First-principles data

HSE06+D3 predicts that orthorhombic CH3SiNO (Pnma, #62) has a volume of 13.2 Å³ per atom.
LDA gives beta-brass (ZnCu) (Pm-3m, #221) (biaxially strained by -0.75% in the (111) plane) a frequency of the lowest Γ-point optical mode (negative values denote imaginary frequencies) of 233.9 1/cm.
rVV10 predicts that Ca6SO2Br6 (P-31m) has a frequency of the lowest Γ-point optical mode (negative values denote imaginary frequencies) of 54.58 1/cm.
PET-OMat-S (machine-learned potential) predicts that Ga7N2P5 (I-4m2) (+2.25% uniaxial strain along [001], other dimensions held) has an energy difference ΔE with respect to the unstrained lattice of 3.851 meV atom⁻¹ and a uniaxial stress σ (positive in tension) of 3.004 GPa.
HSE06 predicts that Sr2Cu3O5 (Cmmm) (+1.6% uniaxial strain along [100], other dimensions held) has a computed band-gap energy of 0.00 eV.
rev-vdW-DF2 gives monoclinic yttrium gallium nitride (YGaN2) (C2/m, #12) (constrained to the YInN2 lattice) a computed minimum direct band gap of 0.680 eV.
PET-OMAD-S (machine-learned potential) predicts that rhombohedral In4KRb3Sb4H4 (R3m, #160) has a formation energy per atom of -0.28 eV per atom.
r2SCAN predicts that tetragonal intermetallic Ti5Li3 (P4/mmm, #123) has a frequency of the lowest Γ-point optical mode (negative values denote imaginary frequencies) of 28.16 1/cm.